tetragonal Al2CS (I-42d) | r²SCAN (remark: signs depend on the cell's orientation) | piezoelectric stress coefficient (e14) 0.04 C/m² | piezoelectric stress coefficient (e36) 0.15 C/m²